First-principles data

* HoBiO₃ (R3c): a switching path (energies and Berry phases in r2SCAN) intrinsic coercive electric field Ec 18.7 MV/cm